W-doped m-HfO2 (space group P21/c), 6.25% W and 3.12% charge-compensating vacancies on the cation sites, 0 GPa, Hf29W2O64 quasirandom supercell, single configuration by r2SCAN+rVV10 => mean Born effective charge of W 6.51 e, mean Born effective charge of Hf 5.18 e, mean Born effective charge of O -2.55 e
adsorbed Fe cluster of size n = 4 on Ru(0001), putative global minimum, unreacted with the surface by r2SCAN+rVV10 (remark: this method missed its lab check; a larger cell may hold a lower, longer shape; the program warned about an electronic state; its magnetic state differs between methods) => binding energy per atom against isolated adatoms (positive if bound) 0.14 eV, energy to detach one atom as an isolated adatom 0.23 eV, energy per atom relative to the bulk metal 0.38 eV, binding energy per atom against free atoms (positive if bound) 4.51 eV, energy to split into adsorbed clusters of 2 and 2 atoms 0.44 eV
InGaZnO4 in a low-density amorphous state at 4.75 g/cm³, O atom (bonded to 3 In and 1 Zn at 2.04 to 2.20 Å), sample 5, generated by quenching, no defect introduced by r²SCAN (remark: such values missed their lab check; a learned potential made the glass) => quadrupole coupling C_Q of ¹⁷O -1.05 MHz, field-gradient asymmetry η 0.07
zinc(II) oxide (ZnO), complex formed by lithium replacing zinc and a vacant zinc site (LiZn–VZn), charge -2, spin 1/2, about C1 symmetry, nucleus: Li with 4 O at 1.92 to 1.98 Å, part of the defect, 1.98 Å from the atom with the most spin by HSE => principal ⁷Li hyperfine value (smallest in size) 2.90 MHz, principal ⁷Li hyperfine value (middle in size) -5.77 MHz, principal ⁷Li hyperfine value (largest in size) -6.56 MHz
aqueous-phase [Fe(NH2O)(H2O)5]2+, octahedral, sextet, ligand bound by 1 O on N; ligand, in any protonation state: hydroxylamine by B3LYP-D4/C-PCM with no outer waters (remark: a ligand is largely a radical, so the oxidation state is only formal) => bond length from Fe to the ligand's O on N 2.105 Å, shortest bond length from Fe to water 2.129 Å, longest bond length from Fe to water 2.153 Å
Ta5Ge3B in P63/mcm, r2SCAN structure by LAK => ballistic conductance per area (across the (0001) plane) 0.554 ×10¹⁵ S/m², ballistic conductance per area (across the (10-10) plane) 0.410 ×10¹⁵ S/m², ballistic conductance per area (across the (11-20) plane) 0.414 ×10¹⁵ S/m², ballistic conductance per area (across the (10-11) plane) 0.495 ×10¹⁵ S/m²
an O vacancy near the interface of HfO2/SiO2 on Si(001), 0.7 Å into the amorphous SiO2 from interface 1, the upper (001) face of Si against SiO2, total charge 0, reaction: Si-Si + HF → Si-F + H-Si by HSE (remark: one path at one site in one model; an end point may not be fully relaxed; the path dips below its start; the reactants have a lower arrangement; not checked against measurements) => energy of the initial state relative to the neutral site alone and HF in the gas -0.08 eV
nickel monoaluminide (NiAl) in Pm-3m, vacancy-assisted silver migration, at a Ni lattice site with a paired Ni vacancy, rich limits bounded by the pure elements or by spontaneously forming vacancies, no competing compounds included by PBEsol on r2SCAN geometries (remark: the same calculation in r2SCAN missed its lab check; an upper bound; diffusion in real samples may be far faster) => activation energy of diffusion with equilibrium vacancies (Ni-rich) 3.68 eV, activation energy of diffusion with equilibrium vacancies (Al-rich) 2.57 eV
(0001)-oriented wurtzite GaN between short-circuited tantalum-terminated TaC(111) electrodes, slab spanning 8 cation planes, NaCl-structure TaC constrained to the film's in-plane lattice, one domain by PBEsol on r2SCAN+rVV10 geometries (remark: the same calculation in HSE06 missed its lab check; an interface reacted; a band edge is near the Fermi level in r2SCAN+rVV10, so carriers may spill into the film; in GaN, electron barriers came out too high and hole barriers too low) => electron barrier (interface that the polarization points away from) 0.33 eV, electron barrier (interface that the polarization points toward) -0.05 eV, hole barrier (interface that the polarization points away from) 1.59 eV, hole barrier (interface that the polarization points toward) 1.97 eV
gallium(III) phosphide (GaP), oxygen replacing phosphorus (OP), q = -1, n_def = 1 × 10²⁰ cm⁻³, no scattering by free carriers by PBEsol (partly with r2SCAN force constants) + T-matrix and Boltzmann transport (remark: the same calculation in r2SCAN missed its lab check on dopants that give free carriers; from a small supercell, whose images affect the defect strongly) => mean phonon-defect scattering rate from the mass change alone (0.5 THz) 0.00050 ns⁻¹, mean phonon-defect scattering rate from the mass change alone (1 THz) 0.0086 ns⁻¹, mean phonon-defect scattering rate from the mass change alone (1.5 THz) 0.051 ns⁻¹, mean phonon-defect scattering rate from the mass change alone (2 THz) 0.22 ns⁻¹, mean phonon-defect scattering rate from the mass change alone (3 THz) 2.1 ns⁻¹
isolated neutral Be–Pb diatomic system, lowest state found, head-on (180° c.m. scattering), c.m. energies by scalar-relativistic LDA (remark: not checked against measurements) => distance of closest approach (at 300 eV) 0.619 Å, distance of closest approach (at 1000 eV) 0.4059 Å, distance of closest approach (at 3000 eV) 0.2596 Å
Al(CH3CH(CH2)CH3)2Cl adsorbate on the (110) face of RhAl terminated by aluminum and rhodium by r2SCAN+rVV10//rev-vdW-DF2 (remark: the same calculation in rev-vdW-DF2 missed its lab check on binding energies; an adsorbate has partly split) => harmonic free energy of adsorption at 10 Pa (200 °C) -1.02 eV, harmonic free energy of adsorption at 10 Pa (300 °C) -0.72 eV, harmonic free energy of adsorption at 10 Pa (400 °C) -0.42 eV
a free-standing (001) film of 8 cation layers cut from antipolar orthorhombic (Pbca) HfO2, indexed on a 10.0 × 5.2 × 5.0 Å cell, bare by r2SCAN+rVV10 (remark: not checked against measurements; the k-mesh can miss a band edge) => electron affinity (from the bulk band edge, mean of both faces) 2.96 eV
a Ga dangling bond (backed by three N) near the interface of SiO2 on GaN(1-100), 0.6 Å into the GaN from interface 1 by HSE (remark: one site in one model) => net spin moment (charge state -1) 0.00 μB, length of the Ga atom's shortest bond, to N (charge state -1) 2.195 Å, intrinsic atomic orbital (IAO) charge of the Ga atom (charge state -1) 0.28 e
TiN(100) (clean surface), surface Ti atom (bonded to 5 N and H; 0.1 Å below the adsorbate-free surface's top heavy atom) beside intact adsorbed SiHCl3, coverage = 0.86/nm2 by r2SCAN ΔSCF on r2SCAN+rVV10 geometries (remark: its lab check passed, but had no case like this; at best metastable, as a reacted form is lower) => core-level Ti 2p3/2 binding-energy shift (relative to the substrate's own line) -0.02 eV, initial-state part of the Ti 2p3/2 shift (relative to the substrate's own line) 0.05 eV, final-state (screening) part of the Ti 2p3/2 shift (relative to the substrate's own line) -0.07 eV
the reaction C2H5* → CH3* + CH2* on Al-terminated Al3Ti(110) by RPBE//rev-vdW-DF2 (remark: not checked against measurements) => reaction energy (each species adsorbed separately) 0.33 eV
wurtzite AlN with B on 16.7% of the cation sites, with the dopants confined to every second basal plane, stress-free, Al40B8N48 cell by r2SCAN+rVV10 (remark: this method missed its lab check) => electromechanical coupling kt² 6.4 %
capture of a free electron by vapor-phase SnH2(OH2) with dissociation to SnH2⁻ + H2O by PBE0-D3(BJ)//ωB97X-D3(BJ) (remark: not checked against measurements) => thermochemical threshold energy at 0 K -0.74 eV
H loss from Ta(NH)Br3* to give TaNBr3* and H* on the N-terminated (10-11) facet of epsilon-TaN by RPBE//rev-vdW-DF2 => activation barrier from the adsorbed reactant 0.62 eV
4H-SiC in P63mc, Y on C's site, 4H polytype, quasi-cubic (k) C site, charge +3, Y relaxed off the site, like an interstitial beside a vacancy, no free-carrier scattering, 1e20 defects/cm³ by r2SCAN + T-matrix and Boltzmann transport (remark: this method missed its lab check on dopants that give free carriers; the defect's scattering is probably a little low) => mean phonon-defect scattering rate from the force-constant change alone (2 THz) 0.48 ns⁻¹, mean phonon-defect scattering rate from the force-constant change alone (3 THz) 2.8 ns⁻¹, mean phonon-defect scattering rate from the force-constant change alone (4 THz) 11 ns⁻¹, mean phonon-defect scattering rate from the force-constant change alone (6 THz) 180 ns⁻¹, mean phonon-defect scattering rate from the force-constant change alone (8 THz) 260 ns⁻¹, mean phonon-defect scattering rate from the force-constant change alone (12 THz) 250 ns⁻¹
α-cristobalite SiO2(101) with a single-silanol surface concentration of 4.9 × 10¹⁴ cm⁻², reaction O-SiH2(NEt2)* + NH2 → O-SiH2(NEtCHMe)* + NH3 (hydrogen abstraction by a radical; following O-H* + SiH2(NEt2)2 → O-SiH2(NEt2)* + HNEt2; the grafted Si is bonded to one O of the surface), periodic cell with a 1.63 nm² cross section by HSE06-D3(BJ)//r2SCAN+rVV10 with a ωB97M-V cluster correction (remark: not checked against measurements; no other adsorption site was searched) => adsorption energy before reaction (negative if bound) -0.08 eV
O vacancy in the vicinity of the a-InGaZnO4/a-Al2O3 interface, d = 2.0 Å from interface 2 into a-Al2O3, local coordination 2 × Al by HSE (remark: one site in one model) => net spin moment (charge state 0) 0.00 μB, shortest distance across the vacancy, Al-Al (charge state 0) 2.81 Å
dissociative electron ionisation of an isolated Mo(CO)(PH3) molecule into Mo(CO)⁺, neutral PH3 and 2 outgoing electrons by r2SCAN-D4//ωB97X-D3(BJ) (remark: not checked against measurements; a ground state's spin is unsure; the neutral has a lower form) => thermochemical threshold energy at 0 K 7.79 eV
a shorted capacitor of tetragonal (P4mm) PbTiO3 (001) between Pt(001) electrodes, 17 cation planes thick, ending in TiO2, fcc Pt strained to fit the film, abrupt single-domain model, with Zr in place of all the outermost cations at its top interface, polarized toward the top interface, planes counted from the interface that the polarization points away from by r2SCAN+rVV10 (remark: not checked against measurements) => density of states at the Fermi level in cation plane 7 7.5e-07 per eV per cation, density of states at the Fermi level in cation plane 8 3.2e-07 per eV per cation, density of states at the Fermi level in cation plane 9 1.5e-07 per eV per cation, density of states at the Fermi level in cation plane 10 6.5e-07 per eV per cation, density of states at the Fermi level in cation plane 11 2.8e-06 per eV per cation, density of states at the Fermi level in cation plane 12 1.1e-05 per eV per cation